Calculated properties

Crystal  Space group  Case  Theory  Remark  Result  observed
tetragonal ordered In₀.₂₅Ga₀.₂₅Al₀.₅N  P4̄2m, tetragonal  -  HSE06@PBE  -  calculated smallest valence-to-conduction band gap at the same k-point 3.117 eV  -
HfZr2SnO8  Amm2  -  HSE06@PBE  -  calculated smallest valence-to-conduction band gap at the same k-point 4.649 eV  -
SnZrSSe3  -  sheet  HSE  -  calculated smallest valence-to-conduction band gap at the same k-point 1.232 eV  -
tetragonal LiBSiSe₄  I4̄, tetragonal  -  GW (G0W0 from PBEsol)  -  calculated smallest valence-to-conduction band gap at the same k-point 3.583 eV  -
orthorhombic tin(II) oxide  Pmn2₁, orthorhombic  -  PBEsol0  -  calculated smallest valence-to-conduction band gap at the same k-point 3.334 eV  SnO (P4/nmm): smallest direct gap 2.27 eV
tetragonal Cs₂LiSbBr₆  P4/mmm, tetragonal  -  revTPSS  doubtful: the gap is so narrow that the bands may be crossed or inverted  calculated smallest valence-to-conduction band gap at the same k-point 0.025 eV  -
orthorhombic MgCoGeO₄  Imma, orthorhombic  -  HSE  -  calculated smallest valence-to-conduction band gap at the same k-point 3.592 eV; largest atomic spin magnetic moment 2.497 μ_B  -
diarsenic triselenide  -  2D sheet, -1.2% in-plane uniaxial strain perpendicular to the shortest lattice vector  PBE0@PBE  -  calculated smallest valence-to-conduction band gap at the same k-point 1.945 eV  -
Sn2SO  -  sheet, +1% biaxial strain in its plane  HSE06@PBE  -  calculated smallest valence-to-conduction band gap at the same k-point 2.228 eV  -
orthorhombic ordered Ga₀.₅Al₀.₅N  Pmn2₁, orthorhombic  -  GW (G0W0 from PBE)  -  calculated smallest valence-to-conduction band gap at the same k-point 4.109 eV  -
CdZn5O6  P3m1  -  GGA-PBE  -  calculated smallest valence-to-conduction band gap at the same k-point 0.220 eV  -
orthorhombic ordered Sn₀.₅Ge₀.₅O₂  Cmmm, orthorhombic  +3% strain applied along the [001] axis  GGA-PBE  -  calculated smallest valence-to-conduction band gap at the same k-point 0.468 eV  -
trigonal ordered Sc₀.₅In₀.₅N  P3m1, trigonal  -  GW (G0W0 from PBE)  -  calculated smallest valence-to-conduction band gap at the same k-point 2.149 eV  -
orthorhombic ordered InOCl₀.₅Br₀.₅  Pmm2, orthorhombic  -  GW (G0W0 from PBE)  -  calculated smallest valence-to-conduction band gap at the same k-point 3.874 eV  -
K2TaNbO6  P4/mmm  -  HSE06@PBE  -  calculated smallest valence-to-conduction band gap at the same k-point 3.770 eV  -
ScInSe₂Te  -  2D sheet  HSEsol  -  calculated smallest valence-to-conduction band gap at the same k-point 1.629 eV  -